Calculated properties

ZrO2 + 6.25 at.% Sr (cation basis), orthorhombic Pbca, antipolar, with 3.12% of O sites empty to balance the dopant charge, fully relaxed Zr30Sr2O62 supercell, one special quasi-random structure / HSE06 on r2SCAN+rVV10 geometries (remark: not checked against measurements) / relative energy (polar Pca2_1 phase = 0) -19.1 meV per formula unit
antipolar o-ZrO2 (Pbca) containing 12.5% Gd and 6.25% Si on a cation basis plus compensating V_O on 3.12% of the O sublattice, fully relaxed Zr26Gd4Si2O62 supercell, one special quasi-random structure / HSE06 on r2SCAN+rVV10 geometries (remark: not checked against measurements; the polar phase is strongly distorted) / relative energy (polar Pca2_1 phase = 0) 3.4 meV per formula unit
tetragonal (P42/nmc) HfO2 with Mn on 6.25% of the cation sites and compensating vacancies on 3.12% of the O sites, stress-free, one quasi-random Hf30Mn2O62 cell / HSE06 on r2SCAN+rVV10 geometries (remark: the same calculation in r2SCAN+rVV10 missed its lab check; the tetragonal cell is distorted, and is tetragonal only on average) / relative energy (polar Pca2_1 phase = 0) 11.2 meV per formula unit
Hf0.5Zr0.5O2 + 9.38 at.% Cd (cation basis), orthorhombic Pbca, antipolar, with 4.69% of O sites empty to balance the dopant charge, fully relaxed Zr15Hf14Cd3O61 supercell, one special quasi-random structure / r2SCAN (remark: not checked against measurements; the polar phase is strongly distorted; a more distorted form of the stress-free polar phase is lower) / relative energy (polar Pca2_1 phase = 0) -22.8 meV per formula unit
antipolar orthorhombic (Pbca) ZrO2 with Ca on 3.12% of the cation sites, compensating vacancies on 1.56% of the O sites and uncompensated vacancies on 1.56% of the O sites, stress-free, one quasi-random Zr31CaO62 cell / r2SCAN+rVV10 (remark: not checked against measurements) / relative energy (polar Pca2_1 phase = 0) -11.4 meV per formula unit
tetragonal HfO2 in P42/nmc with non-compensating O vacancies at 4.69% of the O sites, σ = 0, Hf32O61 supercell / PBEsol (remark: the same calculation in r2SCAN+rVV10 missed its lab check) / relative energy (polar Pca2_1 phase = 0) 64.2 meV per formula unit
HfO2 + 18.8 at.% Sb (cation basis), orthorhombic Pbca, antipolar, with 4.69% of O sites empty to balance the dopant charge, fully relaxed Hf26Sb6O61 supercell, one special quasi-random structure / PBEsol (remark: not checked against measurements; a more distorted form of the stress-free antipolar phase is lower) / relative energy (polar Pca2_1 phase = 0) 12.5 meV per formula unit
vacancy-compensated HfO2:Y (space group P42/nmc, 6.25 at.% Y on a cation basis, 1.56% of O sites empty, dopants successively filling neighboring cation planes ⊥ b of the polar phase), σ = 0, Hf30Y2O63 supercell / r2SCAN (remark: the same calculation in r2SCAN+rVV10 missed its lab check; the tetragonal cell is distorted, and is tetragonal only on average) / relative energy (polar Pca2_1 phase = 0) 46.9 meV per formula unit
Pbca-phase HfO2:Si (Si on 3.12% of cation sites) containing uncompensated vacancies on 1.56% of O sites, fully relaxed Hf31SiO63 supercell, one special quasi-random structure / HSE06 on r2SCAN+rVV10 geometries (remark: not checked against measurements) / relative energy (polar Pca2_1 phase = 0) -9.8 meV per formula unit
m-Hf0.5Zr0.5O2 (space group P21/c) with substitutional Nb at 6.25% of cation sites and N at 3.12% of anion sites, fully relaxed Hf15Zr15Nb2O62N2 supercell, one special quasi-random structure / LDA (remark: not checked against measurements) / relative energy (polar Pca2_1 phase = 0) -51.8 meV per formula unit
gadolinium–scandium co-doped tetragonal ZrO2 (P42/nmc), on 6.25% and 6.25% of cation sites respectively, with 3.12% of O sites vacant as compensation, fully relaxed Zr28Gd2Sc2O62 supercell, one special quasi-random structure / HSE06 on r2SCAN+rVV10 geometries (remark: the same calculation in r2SCAN+rVV10 missed its lab check; a more distorted form of the stress-free polar phase is lower) / relative energy (polar Pca2_1 phase = 0) -14.5 meV per formula unit
non-polar orthorhombic (Pbcn) Hf0.5Zr0.5O2 with Lu on 3.12% of the cation sites and Ta on 3.12% of the cation sites, stress-free, one quasi-random Hf15Zr15LuTaO64 cell / HSE06 on r2SCAN+rVV10 geometries (remark: not checked against measurements) / relative energy (polar Pca2_1 phase = 0) 13.9 meV per formula unit